Computed values

Calculations on the reaction Ir(MeCp)(cod)* → Ir(cyclo[CCH2CH2CHCHCH2CH2CH])(MeCp)* + H* on Ir(100) (cod: 1,5-cyclooctadiene) with harmonic transition-state theory on RPBE//rev-vdW-DF2 (remark: an adsorbate's ring lies on the surface, and has nearly left its metal) yield a log₁₀(k_−1/s⁻¹), reverse step, per site with θ = 1 for each reacting adsorbate, T = 300 °C of -10.3. With harmonic transition-state theory on optB88-vdW//rev-vdW-DF2, we obtain for the reaction HBr* → Br* + H* on Hf/N-terminated HfN(100) (remark: the same calculation in rev-vdW-DF2 missed its lab check on barriers; probably too high; no saddle, as the path falls straight to the products; a reactant or product has no intact minimum) a log₁₀(k_−1/s⁻¹), reverse step, per site with θ = 1 for each reacting adsorbate, T = 300 °C of -8.6. With harmonic transition-state theory on r2SCAN+rVV10//rev-vdW-DF2, we obtain for the reaction Al(C2H5)3Cl* + ZrCpCl2* → Zr(C2H5)CpCl2* + Al(C2H5)2Cl* on Al-terminated D023-ZrAl3(110) (remark: the same calculation in rev-vdW-DF2 missed its lab check on barriers; a bond is so stretched that an adsorbate may be little more than its pieces; further bonds break past the saddle) a log₁₀(k_−1/s⁻¹), reverse step, per site with θ = 1 for each reacting adsorbate, T = 300 °C of -1.8. Calculations on the surface reaction SiH3Cl(ads) → SiH2Cl(ads) + H(ads) on NiSi(111) (Ni/Si termination, Ni precoverage 7.8 nm⁻²) (1.16 nm² cell) with harmonic transition-state theory on r2SCAN+rVV10//rev-vdW-DF2 (remark: the same calculation in rev-vdW-DF2 missed its lab check on clean surfaces' barriers; an adsorbed state may be short-lived; the saddle is mainly another motion than the bond's breaking) yield a log₁₀(k_−1/s⁻¹), reverse step, per site with θ = 1 for each reacting adsorbate, T = 300 °C of 4.0. With harmonic transition-state theory on RPBE//rev-vdW-DF2, we obtain for the bond scission of adsorbed Ni(C2H4)Cl that gives NiCl* and C2H4* on the Al-terminated (10-11) surface of Ni2Al3 (remark: the barrier may be too low, as DFT didn't follow the whole path) a log₁₀(k_−1/s⁻¹), reverse step, per site with θ = 1 for each reacting adsorbate, T = 300 °C of 2.2. With harmonic transition-state theory on rev-vdW-DF2, we obtain for BH2F* → BH2* + F* on Pt(111) (remark: this method missed its lab check on barriers; only an estimate, as no saddle converged; a reactant or product has no intact minimum) a log₁₀(k_−1/s⁻¹), reverse step, per site with θ = 1 for each reacting adsorbate, T = 300 °C of 13.1. With harmonic transition-state theory on optB88-vdW//rev-vdW-DF2, we obtain for the formation of Mo(NH)Br* and HBr* from Mo(HBr)(NH)Br* on the Mo/N-terminated (001) facet of β-phase Mo2N (remark: the same calculation in rev-vdW-DF2 missed its lab check on barriers) a log₁₀(k_−1/s⁻¹), reverse step, per site with θ = 1 for each reacting adsorbate, T = 300 °C of 5.4. With harmonic transition-state theory on optB88-vdW//rev-vdW-DF2, we obtain for SiH3CH3* dissociation into SiH2CH3* and H* on Si-terminated Mo3Si(110) with 17.7 preadsorbed F atoms per nm² (1.35 nm² cell) (remark: the same calculation in rev-vdW-DF2 missed its lab check on clean surfaces' barriers; the surface itself rearranges; the layer rearranges into a higher form than its reference, and a lower one may exist; an adsorbed state may be short-lived) a log₁₀(k_−1/s⁻¹), reverse step, per site with θ = 1 for each reacting adsorbate, T = 300 °C of 2.8.